Computed values

At the r2SCAN level, CaGaF6 in Fm-3m shows a stiffness coefficient c44 of 3.8 GPa. According to r²SCAN+rVV10, the 193Ir Mössbauer spectrum of PbIrBr6 in C2/m has a quadrupolar splitting for Ir of 2.66 mm/s, an iridium electric field gradient (V_zz) of 16.6 ×10²¹ V/m² and a η of the EFG at Ir of 0.51. At the r2SCAN level, the 193Ir Mössbauer spectrum of IrInGe in Pnma shows a quadrupolar splitting for Ir of -2.25 mm/s, an iridium electric field gradient (V_zz) of -14.0 ×10²¹ V/m² and a η of the EFG at Ir of 0.50. According to r²SCAN+U+rVV10, LiFe2Br8 in P-1 has an E(VB) − E(VB−1) in the spin channel of the valence-band maximum of 0.00 eV. At the r2SCAN level, TiAuGa in P63/mmc shows a T_N of 148 K, a maximum magnon propagation speed of 49 km/s and a slowest spin-wave velocity v_sw of 21 km/s. At the r2SCAN level, the 193Ir Mössbauer spectrum of Mg2IrAg in P4/mmm shows a quadrupolar splitting for Ir of -2.62 mm/s, an iridium electric field gradient (V_zz) of -17.0 ×10²¹ V/m² and a η of the EFG at Ir of 0.00. According to r2SCAN, Sr2RhIrSn4 in Amm2 has a η of the EFG at Rh of 0.14, an iridium electric field gradient (V_zz) of -11.2 ×10²¹ V/m², a η of the EFG at Ir of 0.30, an abs(C_Q) for Ir of 222 MHz and a position of the highest-frequency peak in the iridium NQR spectrum of 112 MHz. According to r²SCAN + spin-orbit coupling, As2Te2Se in R-3m (remark: The undoped crystal's own electrons and holes change the coefficient by 10 μV/K or more up to 10¹⁸ per cm³ at 600 K and up to 10¹⁹ at 900 K, and the second set's often at heavier doping and lower temperature too. Those values, of which some even have their sign reversed, hang on the gap, and on giving electrons and holes the same relaxation time. r2SCAN usually makes a gap too narrow. HSE06 gives these bands a gap of 0.61 eV) has an intrinsic Seebeck coefficient along the c axis at 300 K of 502 μV K⁻¹. According to r²SCAN with HSE06 band edges, the point defect Ba_Zn in BaZn2(PO4)2 in P21/c (lattice site 4e (0.43, 0.07, 0.71), growth environment where the defect forms most readily) has a formation energy in the +1 charge state with the Fermi level at the valence band maximum of 0.37 eV and a formation energy in the 0 charge state with the Fermi level at the valence band maximum of 1.62 eV. According to r2SCAN, PdPt4Au4 in I4/mmm has a platinum electric field gradient (V_zz) of 1.42 ×10²¹ V/m² and a η of the EFG at Pt of 0.52. At the r²SCAN + spin-orbit coupling level, hole carriers in BaY6Si3B6O24F2 in P3m1 (remark: The holes are so heavy that they may hop rather than move in bands, which the calculation assumes) shows a maximum power factor per unit relaxation time (PF/τ) at 600 K of 10 ×10¹⁰ W/(m K² s) and a maximum power factor per unit relaxation time (PF/τ) at 900 K of 9.9 ×10¹⁰ W/(m K² s). According to r²SCAN + spin-orbit coupling, Sc3MgFe in Pmma has a m_orb(Fe) for M ∥ a of 0.037 Bohr magnetons. At the r²SCAN+rVV10 level, CsHg2VCl8 in P-1 shows an abs(C_Q) for Hg of 275 MHz and a position of the highest-frequency peak in the mercury NQR spectrum of 141 MHz. According to r2SCAN, AlO1.29N0.14 on a GaSb substrate (remark: a learned potential made the glass; this method failed its lab check) has a ρ (insulator) of 3.122 g/cm3 and an ion-clamped dielectric constant of the insulator of 2.936. According to r2SCAN, Ba3Zn in P4/mmm has a minimum barium–zinc bond distance d_min of 3.52 Å and a shortest Ba–Ba distance of 3.85 Å. At the HSE06 + spin-orbit coupling level, holes in C4H6ClLiO6 in P-1 (remark: The holes are so heavy that they may hop rather than move in bands, which the calculation assumes) shows a maximum power factor per unit relaxation time (PF/τ) at 900 K of 3.5 ×10¹⁰ W/(m K² s).